DFT results

Within DFT (r2SCAN), cubic TaW2Tc intermetallic [#216] is found to have a net spin moment of 0.00 Bohr magnetons per atom.

Ba3Pt2 [P4/mbm] was studied in DFT (r2SCAN), where its net spin moment equals 0.00 Bohr magnetons per atom.

Within r2SCAN+rVV10, orthorhombic rubidium sodium zinc telluride RbNaZnTe2 [#66] is found to have a net spin moment of 0.00 Bohr magnetons per atom.

hexagonal potassium zinc antimonide KZnSb [#194] was studied in r2SCAN+rVV10, where its net spin moment equals 0.00 Bohr magnetons per atom.

ZrCl2 [C2/m] was studied in r2SCAN+rVV10, where its net spin moment equals 0.00 Bohr magnetons per atom.

orthorhombic CaPbSn intermetallic [#63] was studied in DFT (r2SCAN), where its net spin moment equals 0.00 Bohr magnetons per atom.

Ca2AlSiI [R3m] was studied in r2SCAN+rVV10, where its net spin moment equals 0.00 Bohr magnetons per atom.

rhombohedral terbium scandium sulfide TbSc4S5 [#166] was studied in DFT (r2SCAN) (remark: 4f moments left out), where its net spin moment equals 0.00 Bohr magnetons per atom.

trigonal sodium tungsten oxide NaW3O9 [#164] was studied in DFT (r2SCAN), where its net spin moment equals 0.00 Bohr magnetons per atom.

tetragonal lithium scandium tetrafluoride [#140] was studied in DFT (r2SCAN), where its net spin moment equals 0.00 Bohr magnetons per atom.

Within r2SCAN+rVV10, tetragonal BaAu2Bi2 intermetallic [#129] is found to have a net spin moment of 0.00 Bohr magnetons per atom.

Within DFT (r2SCAN), cubic La6PbBi intermetallic [#225] is found to have a net spin moment of 0.00 Bohr magnetons per atom.